Calculated properties

At the r²SCAN+rVV10 level, Lu2PbAt2 [P-3m1] shows an electron density of states mass of 1.2 m_e, an effective density of conduction states at 300 K of 3.1e+19 per cm³, a distance to the next conduction band of 1.71 eV, a hole mass of 0.64 m_e, a hole density of states mass of 1.4 m_e and an effective density of valence states at 300 K of 4e+19 per cm³.
According to r²SCAN+U, monoclinic Li$_{4}$AlCr$_{3}$O$_{8}$ [P2/m, #10] has an electron density of states mass of 13 m_e, an effective density of conduction states at 300 K of 1.1e+21 per cm³, a distance to the next conduction band of its spin of 0.00 eV, a hole mass of 9.1 m_e, a hole density of states mass of 11 m_e and an effective density of valence states at 300 K of 8.9e+20 per cm³.
According to r²SCAN, cubic K$_{4}$Zn$_{3}$PdF$_{12}$ [Im$\bar{3}$m, #229] has an electron density of states mass of 14 m_e, an effective density of conduction states at 300 K of 1.4e+21 per cm³, a distance to the next conduction band of its spin of 0.00 eV, a hole mass of 2.7 m_e, a hole density of states mass of 3.5 m_e and an effective density of valence states at 300 K of 1.7e+20 per cm³.
According to r²SCAN+U, Rb2NaCeCl6 [Fm-3m] has an electron density of states mass of 20 m_e, an effective density of conduction states at 300 K of 2.2e+21 per cm³, a distance to the next conduction band of its spin of 0.00 eV, a distance to the conduction bottom of the other spin of 0.85 eV, a hole density of states mass of 24 m_e and an effective density of valence states at 300 K of 3e+21 per cm³.
According to r²SCAN+rVV10, trigonal Mg$_{5}$O$_{4}$(OH)$_{2}$ [P$\bar{3}$m1, #164] has an electron density of states mass of 0.56 m_e, an effective density of conduction states at 300 K of 1.1e+19 per cm³, a distance to the next conduction band of 1.09 eV, a hole mass of 2.8 m_e, a hole density of states mass of 4.8 m_e and an effective density of valence states at 300 K of 2.6e+20 per cm³.
At the r²SCAN+U level, β-MnTe$_{2}$O$_{5}$ shows an electron density of states mass of 1.2 m_e, an effective density of conduction states at 300 K of 3.2e+19 per cm³, a distance to the next conduction band of its spin of 0.40 eV, a hole mass of 2.9 m_e, a hole density of states mass of 5.8 m_e and an effective density of valence states at 300 K of 3.5e+20 per cm³.
According to r²SCAN+rVV10, GeSeBr2 [Pnna] has an electron density of states mass of 0.64 m_e, an effective density of conduction states at 300 K of 1.3e+19 per cm³, a distance to the next conduction band of 0.00 eV, a hole mass of 2.8 m_e, a hole density of states mass of 5.0 m_e and an effective density of valence states at 300 K of 2.8e+20 per cm³.
According to r²SCAN+U, monoclinic AcNbVO$_{6}$ [C2, #5] has an electron density of states mass of 13 m_e, an effective density of conduction states at 300 K of 1.2e+21 per cm³, a distance to the next conduction band of its spin of 0.03 eV, a distance to the conduction bottom of the other spin of 0.68 eV, a hole mass of 9.3 m_e and a hole density of states mass of 12 m_e.